{"compound": "gaseous Nb(O)Me3⁻", "system": "doublet, anion of: trimethyloxoniobium", "method": "ωB97X-D3(BJ)", "widest C–Nb–O angle [°]": 118}